Calculated properties

Formula  Symmetry  System  Theory  Displacement of Au from the lattice site [Å]
α-Al2O3  R-3c  Au on Al's site, charge -2, Au relaxed off the site  DFT (r2SCAN)  0.69
rutile SnO₂  P4₂/mnm  Au substituting for Sn, charge +1  DFT (r2SCAN)  0.00
MgO  Fm-3m  Au on Mg's site, charge -1  DFT (r2SCAN)  0.00